First-principles data

the reaction H2O* → OH* + H* on Ru(10-15) precovered with 1.8 (EtCp) per nm², 1.69 nm² cell
functional: r2SCAN+rVV10//rev-vdW-DF2
remark: not checked against measurements
reaction energy (each species adsorbed separately): -1.02 eV

clean β2(2×4) reconstruction of GaAs(001), reaction PH2C(CH3)3(g) → PHC(CH3)3* + H* (dissociative adsorption) at the two atoms of one dimer (bare As and bare As), upper dimer, 2.55 nm² supercell
functional: RPBE//r2SCAN+rVV10
remark: not checked against measurements
reaction energy (from the separated reactants to the product): 0.61 eV

breakdown of surface-bound CH$_2$NH$_2$ to adsorbed CH$_2$ and NH$_2$ fragments on (010)-oriented ScSi (Sc/Si surface termination, unit cell edges c < a < b)
functional: r2SCAN+rVV10//rev-vdW-DF2
remark: not checked against measurements
reaction energy (each species adsorbed separately): -0.63 eV

reaction CO* → C* + O* on Al/Co-terminated CoAl(110) precovered with 6.6 CO per nm², 0.91 nm² surface supercell
functional: r2SCAN+rVV10//rev-vdW-DF2
remark: not checked against measurements; the layer rearranges into a higher form than its reference, and a lower one may exist; the energy of spin polarization is rev-vdW-DF2's; the slab's lower magnetic state isn't used
reaction energy (each species adsorbed separately): -0.32 eV

surface step AlI$_3$* + CuCl* → AlClI$_3$* + Cu* on the Al/Cu-terminated (001) surface of η2-CuAl, indexed with b < c < a
functional: rev-vdW-DF2
remark: this method puts whole depositions too far uphill
reaction energy (each species adsorbed separately): 0.26 eV

loss of one N atom from adsorbed N$_2$O to the Ir(111) surface, leaving NO* and N*, at a chlorine precoverage of 7.8 atoms per nm², 1.03 nm² surface supercell
functional: optB88-vdW//rev-vdW-DF2
remark: not checked against measurements; the layer rearranges into a higher form than its reference, and a lower one may exist; the search may have missed a lower arrangement of the layer
reaction energy (each species adsorbed separately): -0.31 eV

the reaction CH2CH(CH2)O* → CH2CH(CH)O* + H* on Rh(100)
functional: r2SCAN+rVV10//rev-vdW-DF2
remark: not checked against measurements
reaction energy (each species adsorbed separately): 0.04 eV

low-cristobalite SiO$_2$(101) carrying 4.9 single (Q³) SiOH groups per 100 Å², reaction O-AlMeCl* + N2H4 → O-AlCl(NHNH2)* + CH4 (co-reactant's ligand exchange; following O-H* + AlMe2Cl → O-AlMeCl* + CH4; the grafted Al is bonded to one O and one OH of the surface), 1.63 nm² surface cell
functional: HSE06-D3(BJ)//r2SCAN+rVV10 with a CCSD(T) cluster correction
remark: not checked against measurements
reaction energy (from the separated reactants to the separated products): -0.79 eV
reaction energy (from the separated reactants to the adsorbed products, before desorption): -0.97 eV
desorption energy of the gaseous product: 0.18 eV

HCO(ads) → CH(ads) + O(ads) on Al-terminated NiAl(100)
functional: RPBE//rev-vdW-DF2
remark: not checked against measurements
reaction energy (each species adsorbed separately): -1.12 eV

bare (10$\bar{1}$0)-oriented wurtzite ZnO substrate, reaction AlMe2* → AlMe* + Me* (further dissociation; following AlMe3 → AlMe2* + Me*; the grafted Al is bonded to two O and one Zn of the surface), surface cell area 1.34 nm²
functional: ωB97M-V//r2SCAN+rVV10
remark: not checked against measurements
reaction energy: -0.01 eV

otherwise H-terminated Si$_{0.25}$Ge$_{0.75}$(001)-(2×1), reaction Cl* + H* → HCl(g) (recombinative desorption) at neighbouring atoms of two dimers in one row (Si-Cl and Si-H), surface cell area 2.51 nm²
functional: rev-vdW-DF2//r2SCAN+rVV10
remark: not checked against measurements; one random arrangement of the alloy
reaction energy (to the separated products): 3.09 eV
reaction energy (to the adsorbed products, before desorption): 2.85 eV
desorption energy of the gaseous product: 0.24 eV

glassy La$_2$Hf$_2$O$_7$, reaction La-O + HCl → La-Cl + H-O of one molecule with one La-O bond, at a representative 2.55 Å La–O bond, with the attacked La coordinated by 8 O, and the leaving O by 1 Hf and 3 La at 101°, 111° and 115° to that bond
functional: PBE0-D3(BJ) on r2SCAN+rVV10 geometries
remark: the same calculation in r2SCAN+rVV10 missed its lab check on reaction energies; a learned potential made the glass; other bonds change too; the search is unsure in glasses with a metal; the molecule falls apart with no barrier; the attacked bond doesn't fully break; includes a lasting rearrangement of the glass
reaction energy (from the free gas and the empty glass, negative if favourable): -0.26 eV